crystal & space group & method & remark & result \\
\hline
γ-brass Rh2Zn11 & - & rev-vdW-DF2 & not checked against measurements & Gibbs formation energy at 200 °C, harmonic phonons -0.225 eV/atom; Gibbs formation energy at 300 °C, harmonic phonons -0.222 eV/atom; Gibbs formation energy at 400 °C, harmonic phonons -0.219 eV/atom \\
orthorhombic NiP & Pbca & rev-vdW-DF2 & not checked against measurements & free energy of formation from the elements (solid Ni + black phosphorus) at 200 °C, harmonic approximation -0.452 eV/atom; free energy of formation from the elements (solid Ni + black phosphorus) at 300 °C, harmonic approximation -0.452 eV/atom; free energy of formation from the elements (solid Ni + black phosphorus) at 400 °C, harmonic approximation -0.451 eV/atom \\
rutile IrO2 & - & RPBE//rev-vdW-DF2 & not checked against measurements & Gibbs free energy of formation at 200 °C from solid Ir and O2 gas at 1 bar (harmonic approximation) -0.268 eV/atom; Gibbs free energy of formation at 300 °C from solid Ir and O2 gas at 1 bar (harmonic approximation) -0.203 eV/atom; Gibbs free energy of formation at 400 °C from solid Ir and O2 gas at 1 bar (harmonic approximation) -0.138 eV/atom \\
orthorhombic MoI4 & Cmc2_1 & rev-vdW-DF2 & not checked against measurements; open d shells are described poorly without a U & Gibbs free energy of formation at 200 °C from solid Mo and I2 gas at 1 bar (harmonic approximation) -0.157 eV/atom; Gibbs free energy of formation at 300 °C from solid Mo and I2 gas at 1 bar (harmonic approximation) -0.094 eV/atom; Gibbs free energy of formation at 400 °C from solid Mo and I2 gas at 1 bar (harmonic approximation) -0.032 eV/atom \\
MnP-type PdSi & - & r²SCAN+rVV10//rev-vdW-DF2 & not checked against measurements; counts from a falsely ferromagnetic state of an element & Gibbs formation energy at 200 °C, harmonic phonons -0.527 eV/atom; Gibbs formation energy at 300 °C, harmonic phonons -0.529 eV/atom; Gibbs formation energy at 400 °C, harmonic phonons -0.531 eV/atom \\
hexagonal WAl5 & P6_322 & rev-vdW-DF2 & not checked against measurements & Gibbs formation energy at 200 °C, harmonic phonons -0.128 eV/atom; Gibbs formation energy at 300 °C, harmonic phonons -0.123 eV/atom; Gibbs formation energy at 400 °C, harmonic phonons -0.118 eV/atom \\
PdO2 & P42/mnm & rev-vdW-DF2 & not checked against measurements; counts from a falsely ferromagnetic state of an element; has imaginary modes; open d shells are described poorly without a U & Gibbs free energy of formation at 200 °C from solid Pd and O2 gas at 1 bar (harmonic approximation) -0.149 eV/atom; Gibbs free energy of formation at 300 °C from solid Pd and O2 gas at 1 bar (harmonic approximation) -0.094 eV/atom; Gibbs free energy of formation at 400 °C from solid Pd and O2 gas at 1 bar (harmonic approximation) -0.040 eV/atom \\
V2C & Pbcn & r²SCAN+rVV10//rev-vdW-DF2 & not checked against measurements & Gibbs formation energy at 200 °C, harmonic phonons -0.560 eV/atom; Gibbs formation energy at 300 °C, harmonic phonons -0.555 eV/atom; Gibbs formation energy at 400 °C, harmonic phonons -0.549 eV/atom \\
monoclinic NbCl5 & C2/m & rev-vdW-DF2 & not checked against measurements; has imaginary modes & Gibbs free energy of formation at 200 °C from solid Nb and Cl2 gas at 1 bar (harmonic approximation) -1.119 eV/atom; Gibbs free energy of formation at 300 °C from solid Nb and Cl2 gas at 1 bar (harmonic approximation) -1.056 eV/atom; Gibbs free energy of formation at 400 °C from solid Nb and Cl2 gas at 1 bar (harmonic approximation) -0.995 eV/atom \\
WAl12 & Im-3 & optB88-vdW//rev-vdW-DF2 & not checked against measurements & Gibbs formation energy at 200 °C, harmonic phonons -0.092 eV/atom; Gibbs formation energy at 300 °C, harmonic phonons -0.090 eV/atom; Gibbs formation energy at 400 °C, harmonic phonons -0.088 eV/atom \\
monoclinic VF4 & P2_1/c & r²SCAN+rVV10//rev-vdW-DF2 & not checked against measurements; has imaginary modes; open d shells are described poorly without a U & Gibbs free energy of formation at 200 °C from solid V and F2 gas at 1 bar (harmonic approximation) -2.816 eV/atom; Gibbs free energy of formation at 300 °C from solid V and F2 gas at 1 bar (harmonic approximation) -2.752 eV/atom; Gibbs free energy of formation at 400 °C from solid V and F2 gas at 1 bar (harmonic approximation) -2.690 eV/atom \\
hexagonal HfBr3 & P6_3/mcm & RPBE//rev-vdW-DF2 & not checked against measurements; has imaginary modes; open d shells are described poorly without a U & Gibbs free energy of formation at 200 °C from solid Hf and Br2 gas at 1 bar (harmonic approximation) -0.983 eV/atom; Gibbs free energy of formation at 300 °C from solid Hf and Br2 gas at 1 bar (harmonic approximation) -0.925 eV/atom; Gibbs free energy of formation at 400 °C from solid Hf and Br2 gas at 1 bar (harmonic approximation) -0.868 eV/atom \\
hexagonal RhB & P6_3/mmc & r²SCAN+rVV10//rev-vdW-DF2 & not checked against measurements & Gibbs formation energy at 200 °C, harmonic phonons -0.462 eV/atom; Gibbs formation energy at 300 °C, harmonic phonons -0.466 eV/atom; Gibbs formation energy at 400 °C, harmonic phonons -0.469 eV/atom \\
rock-salt TaC & Fm-3m & r²SCAN+rVV10//rev-vdW-DF2 & not checked against measurements & Gibbs formation energy at 200 °C, harmonic phonons -0.732 eV/atom; Gibbs formation energy at 300 °C, harmonic phonons -0.731 eV/atom; Gibbs formation energy at 400 °C, harmonic phonons -0.730 eV/atom \\
V2P & Pnma & RPBE//rev-vdW-DF2 & not checked against measurements & free energy of formation from the elements (solid V + black phosphorus) at 200 °C, harmonic approximation -0.751 eV/atom; free energy of formation from the elements (solid V + black phosphorus) at 300 °C, harmonic approximation -0.744 eV/atom; free energy of formation from the elements (solid V + black phosphorus) at 400 °C, harmonic approximation -0.737 eV/atom \\
CdCl2-type NiCl2 & R-3m & rev-vdW-DF2 & not checked against measurements; open d shells are described poorly without a U & Gibbs free energy of formation at 200 °C from solid Ni and Cl2 gas at 1 bar (harmonic approximation) -0.505 eV/atom; Gibbs free energy of formation at 300 °C from solid Ni and Cl2 gas at 1 bar (harmonic approximation) -0.452 eV/atom; Gibbs free energy of formation at 400 °C from solid Ni and Cl2 gas at 1 bar (harmonic approximation) -0.401 eV/atom \\
alpha-V2O5 & Pmmn & rev-vdW-DF2 & not checked against measurements; has imaginary modes & Gibbs free energy of formation at 200 °C from solid V and O2 gas at 1 bar (harmonic approximation) -2.067 eV/atom; Gibbs free energy of formation at 300 °C from solid V and O2 gas at 1 bar (harmonic approximation) -2.003 eV/atom; Gibbs free energy of formation at 400 °C from solid V and O2 gas at 1 bar (harmonic approximation) -1.939 eV/atom \\
Mo8O23 & P2/c & RPBE//rev-vdW-DF2 & not checked against measurements; its phonons are doubtful & Gibbs free energy of formation at 200 °C from solid Mo and O2 gas at 1 bar (harmonic approximation) -1.496 eV/atom; Gibbs free energy of formation at 300 °C from solid Mo and O2 gas at 1 bar (harmonic approximation) -1.430 eV/atom; Gibbs free energy of formation at 400 °C from solid Mo and O2 gas at 1 bar (harmonic approximation) -1.366 eV/atom \\
Magnéli phase V5O9 & P-1 & rev-vdW-DF2 & not checked against measurements; open d shells are described poorly without a U & Gibbs free energy of formation at 200 °C from solid V and O2 gas at 1 bar (harmonic approximation) -2.208 eV/atom; Gibbs free energy of formation at 300 °C from solid V and O2 gas at 1 bar (harmonic approximation) -2.147 eV/atom; Gibbs free energy of formation at 400 °C from solid V and O2 gas at 1 bar (harmonic approximation) -2.087 eV/atom \\
monoclinic IrP2 & P2_1/c & optB88-vdW//rev-vdW-DF2 & not checked against measurements & free energy of formation from the elements (solid Ir + black phosphorus) at 200 °C, harmonic approximation -0.680 eV/atom; free energy of formation from the elements (solid Ir + black phosphorus) at 300 °C, harmonic approximation -0.672 eV/atom; free energy of formation from the elements (solid Ir + black phosphorus) at 400 °C, harmonic approximation -0.665 eV/atom \\
tetragonal ScZn12 & I4/mmm & RPBE//rev-vdW-DF2 & not checked against measurements & Gibbs formation energy at 200 °C, harmonic phonons -0.113 eV/atom; Gibbs formation energy at 300 °C, harmonic phonons -0.111 eV/atom; Gibbs formation energy at 400 °C, harmonic phonons -0.109 eV/atom \\
hexagonal WB4 & P6_3/mmc & rev-vdW-DF2 & not checked against measurements & Gibbs formation energy at 200 °C, harmonic phonons -0.245 eV/atom; Gibbs formation energy at 300 °C, harmonic phonons -0.245 eV/atom; Gibbs formation energy at 400 °C, harmonic phonons -0.245 eV/atom \\
gamma-ZrH & - & rev-vdW-DF2 & not checked against measurements & Gibbs free energy of formation at 200 °C from solid Zr and H2 gas at 1 bar (harmonic approximation) -0.252 eV/atom; Gibbs free energy of formation at 300 °C from solid Zr and H2 gas at 1 bar (harmonic approximation) -0.215 eV/atom; Gibbs free energy of formation at 400 °C from solid Zr and H2 gas at 1 bar (harmonic approximation) -0.177 eV/atom \\
cubic Rh2P & Fm-3m & r²SCAN+rVV10//rev-vdW-DF2 & not checked against measurements & free energy of formation from the elements (solid Rh + black phosphorus) at 200 °C, harmonic approximation -0.825 eV/atom; free energy of formation from the elements (solid Rh + black phosphorus) at 300 °C, harmonic approximation -0.823 eV/atom; free energy of formation from the elements (solid Rh + black phosphorus) at 400 °C, harmonic approximation -0.820 eV/atom \\
RuB2 & Pmmn & rev-vdW-DF2 & not checked against measurements; has imaginary modes & Gibbs formation energy at 200 °C, harmonic phonons -0.293 eV/atom; Gibbs formation energy at 300 °C, harmonic phonons -0.294 eV/atom; Gibbs formation energy at 400 °C, harmonic phonons -0.296 eV/atom \\
A15 V3Si & - & r²SCAN+rVV10//rev-vdW-DF2 & not checked against measurements & Gibbs formation energy at 200 °C, harmonic phonons -0.511 eV/atom; Gibbs formation energy at 300 °C, harmonic phonons -0.509 eV/atom; Gibbs formation energy at 400 °C, harmonic phonons -0.506 eV/atom \\
tetragonal Pt3Al & P4/mbm & optB88-vdW//rev-vdW-DF2 & not checked against measurements & Gibbs formation energy at 200 °C, harmonic phonons -0.695 eV/atom; Gibbs formation energy at 300 °C, harmonic phonons -0.693 eV/atom; Gibbs formation energy at 400 °C, harmonic phonons -0.691 eV/atom \\
L12 Ni3Al & - & r²SCAN+rVV10//rev-vdW-DF2 & not checked against measurements & Gibbs formation energy at 200 °C, harmonic phonons -0.413 eV/atom; Gibbs formation energy at 300 °C, harmonic phonons -0.412 eV/atom; Gibbs formation energy at 400 °C, harmonic phonons -0.410 eV/atom \\
B2 ScZn & Pm-3m & rev-vdW-DF2 & not checked against measurements & Gibbs formation energy at 200 °C, harmonic phonons -0.389 eV/atom; Gibbs formation energy at 300 °C, harmonic phonons -0.386 eV/atom; Gibbs formation energy at 400 °C, harmonic phonons -0.383 eV/atom \\
orthorhombic Pd5Al3 & Pbam & optB88-vdW//rev-vdW-DF2 & not checked against measurements; counts from a falsely ferromagnetic state of an element & Gibbs formation energy at 200 °C, harmonic phonons -0.839 eV/atom; Gibbs formation energy at 300 °C, harmonic phonons -0.839 eV/atom; Gibbs formation energy at 400 °C, harmonic phonons -0.838 eV/atom \\
orthorhombic PtF4 & Fdd2 & optB88-vdW//rev-vdW-DF2 & not checked against measurements; has imaginary modes & Gibbs free energy of formation at 200 °C from solid Pt and F2 gas at 1 bar (harmonic approximation) -1.043 eV/atom; Gibbs free energy of formation at 300 °C from solid Pt and F2 gas at 1 bar (harmonic approximation) -0.978 eV/atom; Gibbs free energy of formation at 400 °C from solid Pt and F2 gas at 1 bar (harmonic approximation) -0.914 eV/atom \\
β-Si3N4 & P63/m & rev-vdW-DF2 & not checked against measurements; has imaginary modes & Gibbs free energy of formation at 200 °C from solid Si and N2 gas at 1 bar (harmonic approximation) -0.899 eV/atom; Gibbs free energy of formation at 300 °C from solid Si and N2 gas at 1 bar (harmonic approximation) -0.843 eV/atom; Gibbs free energy of formation at 400 °C from solid Si and N2 gas at 1 bar (harmonic approximation) -0.787 eV/atom \\